Calculations on Y substituting for Ba (8-fold site) in Ba6Ni5O15 in R32 (1 in 6) with PBEsol+U yield a cell spin magnetic moment of 5 μ_B and a largest local spin magnetic moment μ_spin of 1.945 μ_B.

Calculations on the point defect Ti_Bi in Bi2Ge3O9 in #176 (sublattice concentration 1/4) with MVS yield a cell spin magnetic moment of 0.999 μ_B and a largest local spin magnetic moment μ_spin of 0.765 μ_B.